First-principles data

1. Nb3C2 in #166, (01-18) slab: r2SCAN surface energy γ 2.34 J/m^2
2. Y3InO6 in #148, (21-31) slab: r2SCAN surface energy γ 1.34 J/m^2